First-principles data

Formula	Symmetry	Case	Method	Remark	Formation energy per atom [eV atom⁻¹]	expt.
ZnIr3V2	P4/mmm, No. 123	-	PET-OMat-S (machine-learned potential)	-	-0.44	-
TaC	Cmcm	-	DFT (r2SCAN)	-	-0.36	TaC (rock-salt, Fm-3m): formation enthalpy -144.8 kJ/mol (298 K)
Hf2WSi2C5	R3m, No. 160	-	PET-OMAD-S (machine-learned potential)	-	0.10	-
Au2CuAlTe4	Aem2	-	MS-B86bl	doubtful: it includes the strain energy of another functional's geometry	-0.18	-
SnTiS4	P2/m, No. 10	-	rVV10	-	-0.90	-
high quartz (SiO2)	-	-	DFT (PBEsol)	-	-2.76	SiO2 (c II, P3121): formation enthalpy -910.7 kJ/mol (298.15 K, crystalline form stable below 848 K)
Ti3RuCoCu	I4/mmm	I4/mmm order with 100% unlike pairs	rev-vdW-DF2	doubtful: it includes the strain energy of another functional's geometry	-0.39	-
Fe6NiGe6	Immm, No. 71	-	MACE-MPA-0 (machine-learned potential)	-	-0.04	-
Cu3V	Fm-3m, No. 225	-	SOGGA11	-	0.16	-
GaTa6Si	P-6m2, No. 187	-	TM	-	-0.10	-
Cu2V3Ta	C2/m, No. 12	-	DFT (r2SCAN)	-	0.06	-
Ca5S4Se	C2/m	-	PET-OMat-S (machine-learned potential)	-	-2.13	-
AlGa6As7	R3m	-	hybrid DFT (HSE06)	-	-0.50	-
ZnAg2Sm	C2/c, No. 15	-	DFT (PBEsol)	-	-0.23	-
VNb4B6	Cmmm, No. 65	-	DFT (PBEsol)	-	-0.81	-
Sn2Cd2MgSe5	R-3m, No. 166	ordered, space group R-3m, 20% unlike pairs	DFT (PBEsol)	-	-0.61	-
Au3AgIn3Sb2	C2221	-	BLYP	doubtful: it includes the strain energy of another functional's geometry	0.01	-
BaCsP	P4/nmm, No. 129	-	DFT (LDA)	-	-0.74	-
ZrPtAl	P-62m	-	OFR2	doubtful: it relaxed to a cell whose proportions differ from the given one's by over 8%	-1.09	-
Al3Tl4AgBa2	P-4m2, No. 115	-	PET-OMat-S (machine-learned potential)	-	-0.18	-
Ti3N2O	C2/m	-	DFT (r2SCAN)	-	-2.22	-
Zr2OF5	I4/mmm, No. 139	-	SevenNet-l3i5 (machine-learned potential)	-	-3.50	-
Ru2YBP	Cmcm, No. 63	-	DFT (LDA)	-	-0.74	-
SnPb3S2Se2	Pmm2, No. 25	-	DFT (r2SCAN)	-	-0.60	-